Computed values

Mg2SiGeO6 (space group C2/m)
functional: rigid-ion Morse (force field)
min. optical phonon freq. at Γ (imag. as negative): 140.6 1/cm

Cu₂NiSn (space group P4/nmm)
functional: PET-OMat-S (machine-learned potential)
min. optical phonon freq. at Γ (imag. as negative): 91.27 1/cm

lanthanum lutetium oxide (LaLuO₃) (space group P3m1)
functional: MACE-MPA-0 (machine-learned potential)
min. optical phonon freq. at Γ (imag. as negative): 81.33 1/cm

CaLa₂SiO₆ (space group R3̄)
functional: DFT-PBEsol
min. optical phonon freq. at Γ (imag. as negative): 87.33 1/cm
ε∞ (isotropic average): 4.701
zero-frequency electronic refractive index (directional average): 2.168
signed birefringence (nε − nω): -0.061

Y5ScPt3Pd3 (space group Imm2)
functional: MACE-MPA-0 (machine-learned potential)
min. optical phonon freq. at Γ (imag. as negative): 35.85 1/cm

Ag₇Cu (space group Fmmm)
functional: DFT-PBEsol
min. optical phonon freq. at Γ (imag. as negative): 66.47 1/cm

Pb₃SSe₂ (space group P3̄m1), biaxially strained by +0.75% in the (0001) plane
functional: DFT-r2SCAN
min. optical phonon freq. at Γ (imag. as negative): 18.52 1/cm

UIr₃B₂ (space group P6/mmm)
functional: DFT (LDA)
min. optical phonon freq. at Γ (imag. as negative): 75.89 1/cm

V₂CoMg (space group F4̄3m)
functional: PET-OMat-S (machine-learned potential)
min. optical phonon freq. at Γ (imag. as negative): 169.8 1/cm

CdSnSeTe, freestanding sheet, biaxial in-plane strain ε = +2%
functional: DFT (LDA)
min. optical phonon freq. at Γ (imag. as negative): 14.72 1/cm

Nb₂Co₄Si₃ (space group P3̄m1)
functional: DFT-r2SCAN
remark: doubtful: a missing or small moment may come from starting with too little spin, or none
min. optical phonon freq. at Γ (imag. as negative): -181.6 1/cm

Na2FeC5N6H4O3 (space group Pnnm), -1% biaxial strain in the (001) plane
functional: DFT-PBEsol
min. optical phonon freq. at Γ (imag. as negative): -34.26 1/cm
ε∞ (isotropic average): 2.562
zero-frequency electronic refractive index (directional average): 1.601
experiment: unstrained Na2FeC5N6H4O3 (orthorhombic, Pnnm): refractive index 1.605 (at 589 nm, greatest principal value)

Hf2ZrTi3Ge2Si (space group Amm2)
functional: MACE-MPA-0 (machine-learned potential)
min. optical phonon freq. at Γ (imag. as negative): 94.92 1/cm

ordered In₀.₂₅Ga₀.₅Al₀.₂₅Sb (space group P4̄2m)
functional: DFT-PBEsol
min. optical phonon freq. at Γ (imag. as negative): 41.18 1/cm

Ca₄Ti₃O₁₀ (space group I4/mmm)
functional: rigid-ion Morse (force field)
min. optical phonon freq. at Γ (imag. as negative): 87.96 1/cm

CS₁₄ (space group R3̄m), at 0.5 GPa
functional: r²SCAN+D3(BJ)
min. optical phonon freq. at Γ (imag. as negative): 35.21 1/cm

PdS₅ (space group C2/m)
functional: DFT-r2SCAN
remark: doubtful: it relaxed to a cell whose proportions differ from the given one's by over 8%
min. optical phonon freq. at Γ (imag. as negative): -264.6 1/cm

NaC9H7O7 (space group P-1), -1% uniaxial strain along [001]
functional: r²SCAN+D3(BJ)
min. optical phonon freq. at Γ (imag. as negative): 56.49 1/cm
ε∞ (isotropic average): 2.681
zero-frequency electronic refractive index (directional average): 1.637

Fe₄Ni₃Pt₂ (space group Imm2)
functional: MACE-MPA-0 (machine-learned potential)
min. optical phonon freq. at Γ (imag. as negative): 104.5 1/cm

Y₃Pt₂Hg₃ (space group P6̄2m)
functional: SevenNet-0 (machine-learned potential)
min. optical phonon freq. at Γ (imag. as negative): 36.35 1/cm

ordered Mg₀.₂₅Hg₀.₇₅S₀.₂₅Te₀.₇₅ (space group Pmm2)
functional: PET-OMAD-S (machine-learned potential)
min. optical phonon freq. at Γ (imag. as negative): 11.16 1/cm

ordered Ga₀.₈Al₀.₂As (space group I4̄), biaxially strained by +1.5% in the (001) plane
functional: DFT-PBEsol
min. optical phonon freq. at Γ (imag. as negative): 85.74 1/cm

ordered In₀.₅Al₀.₅Se (space group I4̄2d)
functional: DFT-PBEsol
min. optical phonon freq. at Γ (imag. as negative): 38.66 1/cm
ε∞ (isotropic average): 10.00
zero-frequency electronic refractive index (directional average): 3.163

C2H7N3O2 (space group P-1)
functional: r²SCAN+D3(BJ)
min. optical phonon freq. at Γ (imag. as negative): 71.55 1/cm

Al5Cd (space group Pmma)
functional: DFT-PBEsol
min. optical phonon freq. at Γ (imag. as negative): 34.12 1/cm

CuGa₂S₄ (space group P3̄m1)
functional: r²SCAN+rVV10
min. optical phonon freq. at Γ (imag. as negative): 36.80 1/cm

Rh₂ZnNiBi₈ (space group I4/mmm)
functional: DFT-PBEsol
min. optical phonon freq. at Γ (imag. as negative): 38.77 1/cm

Be2Si2P3Sb (space group C2)
functional: PET-OMAD-S (machine-learned potential)
min. optical phonon freq. at Γ (imag. as negative): 124.9 1/cm

Ni₂Ag₆In (space group Immm)
functional: DFT-PBEsol
min. optical phonon freq. at Γ (imag. as negative): 80.72 1/cm

TaZn₃ (space group I4/mmm)
functional: DFT-r2SCAN
min. optical phonon freq. at Γ (imag. as negative): 89.61 1/cm

NbPtIn (space group P6̄2m)
functional: MACE-MPA-0 (machine-learned potential)
min. optical phonon freq. at Γ (imag. as negative): 45.05 1/cm

Co₇Ag (space group Fmm2)
functional: MACE-MPA-0 (machine-learned potential)
min. optical phonon freq. at Γ (imag. as negative): 87.42 1/cm